Computed values

compound, symmetry, functional, bare plasma frequency ω_pl [eV], √⟨v_F²⟩ [×10⁵ m/s], figure of merit ρ_0λ [×10⁻¹⁶ Ω m²], minimum plasma frequency [eV], largest principal plasma frequency [eV], product of bulk resistivity and mean free path (ρ_0λ) along the optimal axis [×10⁻¹⁶ Ω m²]
La₂AgAu, "P2₁/m, monoclinic", r²SCAN, 2.42, 3.08, 28.4, 2.21, 2.62, 24.2
ZrPd₄Au₃, "I4/mmm, tetragonal", r²SCAN, 3.52, 4.15, 18.6, 3.31, 3.61, 15.9